Calculations on BeP (space group C2/m) with DFT-r2SCAN yield a total magnetic moment per atom of 0.0 μB per atom.

Calculations on PdLi$_2$Na$_2$H$_4$ (space group I4/mmm) with DFT-r2SCAN yield a D$_{calc}$ of 2.72 g/cm3, an E$_{compound}$ − E$_{competing}$ phases of 19 meV/atom, an energy of cohesion of 2.45 eV per atom and a total density of states (TDOS) at E$_F$ of 0.04 per eV per atom.

Calculations on InCd$_2$Li$_2$ (space group R3m) (wavelength: 300, thickness: 10) with PBEsol, from the optical spectrum yield a Drude plasma frequency of 6.19 eV.

Calculations on SnAl$_5$Li$_2$ (space group P4/mmm) with DFT-r2SCAN yield a D$_{calc}$ of 3.20 g/cm3, an energy of cohesion of 3.14 eV per atom and a total density of states (TDOS) at E$_F$ of 0.295 per eV per atom.